DFT results

According to PBEsol ΔSCF on r2SCAN+rVV10 geometries, a surface Ni atom (bonded to 12 Ni; 1.7 Å below the surface's top heavy atom; one of 16 alike) of pristine nickel (100) substrate (remark: about the mean of a spin-split line) has a core-level Ni 2p3/2 binding-energy shift (relative to the substrate's own line) of 0.03 eV.

According to PBEsol ΔSCF on r2SCAN+rVV10 geometries, a surface Ni atom (bonded to 4 Si, and to Ge of the adsorbate; 0.1 Å above the adsorbate-free surface's top heavy atom) beside reacted GeCl4 (split into Cl3Ge (on Ni and Si) and Cl (on Si)) on bare NiSi(010), in the setting Pnma, whose b is the shortest axis (coverage 0.89 per nm²) (remark: its lab check passed, but had no case like this; the thin slab distorts; the surface is metastable, as it has a lower form; other products may be lower) has a core-level Ni 2p3/2 binding-energy shift (relative to the substrate's own line) of -0.34 eV.

According to PBEsol ΔSCF on r2SCAN+rVV10 geometries, a Ni atom (bonded to 4 O) of gaseous bis(acetylacetonato)nickel (Ni(acac)2) (isolated molecule) (remark: its lab check passed, but lacked some of these elements; functionals disagree widely; less sure for a transition metal in a compound) has a core-level Ni 2p3/2 binding-energy shift (relative to Ni bonded to 4 C in gaseous Ni(CO)4) of -2.35 eV.

According to HSE06 ΔSCF on r2SCAN+rVV10 geometries, a Ni atom (bonded to 4 P) of gaseous tetrakis(trifluorophosphine)nickel (Ni(PF3)4) (isolated molecule) (remark: its lab check passed, but lacked some of these elements; less sure for a transition metal in a compound) has a core-level Ni 2p3/2 binding-energy shift (relative to Ni bonded to 4 C in gaseous Ni(CO)4) of 0.44 eV.